DFT results

Compound & System & Theory & Remark & Adsorption energy (negative if bound) [eV] \\
\hline
benzaldehyde adsorbed on amorphous SiO2 with 2.1 OSiMe3 and 2.1 OH per nm² & non-dissociative adsorption, θ = 0.69 nm⁻² & ωB97M-V//r2SCAN+rVV10 & not checked against measurements; one small patch, and a learned potential made the glass; the surface is metastable, as it has a lower form; at best metastable, as a reacted form is lower in r2SCAN+rVV10 & -0.82 \\